Computed values

scalar-relativistic LDA run on pair of neutral C and Ca atoms in vacuum, lowest state found, referenced to the free atoms (remark: not checked against measurements) finished: interaction energy (0.8 Å apart) = 63.80 eV, interaction energy (0.9 Å apart) = 35.67 eV, interaction energy (1 Å apart) = 19.95 eV, interaction energy (1.1 Å apart) = 11.20 eV, interaction energy (1.2 Å apart) = 6.194 eV, interaction energy (1.3 Å apart) = 3.151 eV
r2SCAN+rVV10 run on amorphous Si3N4 with 4.3 NH2 and 4.3 NH per nm², reaction [C11H19O2]* + Ru(tmm)(CO)3 → [C11H19O2]Ru(tmm)(CO)2* + CO (Ru(tmm)(CO)3 = tricarbonyl(trimethylenemethane)ruthenium) at a full inhibitor layer of 2,2,6,6-tetramethyl-3,5-heptanedione (enol) (bound by Hthd + NH2* → C11H19O2* + NH3; 1.7 per nm²), less one molecule per cell,, 1.16 nm² cell (remark: an unconfirmed saddle; one patch of a glass that a learned potential made; the reference layer relaxed to a lower form; the slab has a lower form) finished: reacting Ru-O distance at the transition state = 2.70 Å, reacting Ru-C distance at the transition state = 2.79 Å
RPBE//rev-vdW-DF2 run on Al(CH₃)₃_ads → Al(CH₃)₂_ads + CH₃_ads on the Al/Ni-terminated (110) face of NiAl (areal density of preadsorbed Ni = 22.4 nm⁻²), simulation cell of 0.94 nm² in the surface plane (remark: the surface itself rearranges; the program warned about an electronic state; the layer rearranges into a higher form than its reference, and a lower one may exist; an adsorbed state may be short-lived) finished: activation barrier from the adsorbed reactant = 0.77 eV
one-shot HSE06 on r2SCAN+rVV10 orbitals and geometries run on m-ZrO₂ (011) slab in vacuum (P21/c, 8 cation layers), 1 × (2 N replacing 3 O) per surface in a 38 Å² cell (remark: not checked against measurements; the k-mesh can miss a band edge) finished: ionisation energy (mean of both faces) = 5.71 eV, electron affinity (mean of both faces) = 1.43 eV, computed band gap (counting any surface states) = 4.28 eV
DD-PBE0 run on fluorine substituting for oxygen in amorphous InGaZnO₄ generated with a cooling rate of 270 K/ps, fourfold-coordinated O site, originally 1.84 Å from Ga, 1.98 and 2.15 Å from two Zn, 2.20 Å from In (remark: a learned potential made the glass; not checked against measurements; one site in one model) finished: reaction energy of filling the O vacancy (negative if favourable) (from ½F2, charge 0 when empty and +1 when filled, Fermi level at the conduction band minimum) = -3.84 eV, reaction energy of filling the O vacancy (negative if favourable) (from ½F2, charge +2 when empty and +1 when filled, Fermi level at the conduction band minimum) = -5.51 eV
r2SCAN+rVV10 run on Ge-doped monoclinic Hf₀.₅Zr₀.₅O₂ (P21/c) with 6.25% of cation sites substituted, relaxed lattice parameters and positions (zero stress), one Hf₁₅Zr₁₅Ge₂O₆₄ SQS, no configurational averaging (remark: not checked against measurements) finished: shortest edge of the pseudocubic cell = 5.103 Å, middle edge of the pseudocubic cell = 5.141 Å, longest edge of the pseudocubic cell = 5.323 Å
PBEsol + Landauer transport run on symmetric [11̄0] tilt boundary Σ19 (116) with Mn solute in its core in body-centred cubic Mo, substitutional (Mo replaced), solute loading 1.63 atoms per nm² (remark: the same calculation in r2SCAN missed its lab check on pure metals' clean boundaries; what a magnetic solute adds depends strongly on the functional; the functionals differ on the solute's moment; may not be converged; its magnetic state is unsure) finished: specific resistance of one spin channel alone (spin up) = 1.52 fΩ m², specific resistance of one spin channel alone (spin down) = 1.52 fΩ m²
DFT (r2SCAN) run on amorphous In-Ga-O with In:Ga = 1:1, O atom (bonded to 1 In and 2 Ga; 2.71 Å from the defect) at an O vacancy holding two H (charge 0; as two H on metals; the missing O was bonded to 1 In and 2 Ga; nearest metals Ga at 1.9 Å, Ga at 2.0 Å, In at 2.2 Å, In at 3.5 Å and Ga at 3.7 Å) (remark: such values missed their lab check; a learned potential made the glass) finished: quadrupole coupling C_Q of ¹⁷O = 4.89 MHz, field-gradient asymmetry η = 0.41
DFT (r2SCAN) run on O interstitial in amorphous In-Zn-O (In:Zn = 5:1), site relaxing to a peroxide at q = 0, d(O–In) = 2.12, 2.19 Å on the first O and 2.18, 2.42 Å on the second, E_F = E_CBM, μ_O = ½E(O₂) (remark: a learned potential made the glass; not checked against measurements, and a related check on crystals missed; a single hole may be bound too weakly; one site in one model) finished: formation energy (charge -1) = 0.67 eV
ωB97M-V//ωB97X-D3(BJ) run on gaseous PH(OMe), name: hydrido(methoxo)phosphorus finished: P 3p share of the extra electron's orbital in the relaxed anion = 91 %, root-mean-square radius of the extra electron's orbital in the relaxed anion = 1.8 Å
HISS run on H interstitial in amorphous In-Ga-Zn-O (In:Ga:Zn = 5:1:3), model 2 (168 atoms/cell), Fermi level at E_C, reservoir ½H₂ (remark: a learned potential made the glass; not checked against measurements) finished: formation energy at the most stable site (charge +1) = -1.27 eV, formation energy at the most stable site (charge -1, counting only the hydride at -1) = -0.07 eV
rev-vdW-DF2//r2SCAN+rVV10 run on bare Co(0001), reaction Hf(NMe2)4 → C8H23HfN4* + H* (by C-H scission; Hf(NMe2)4 = tetrakis(dimethylamido)hafnium) at a full inhibitor layer of ethanol (bound by EtOH → C2H5O* + ½ H2; 5.4 per nm²), 1.47 nm² cell (remark: not checked against measurements; an unconfirmed saddle; the inhibitors move aside, over an unknown barrier) finished: transition-state energy (relative to the separated reactants) = 1.28 eV, activation barrier (from the adsorbed state) = 1.86 eV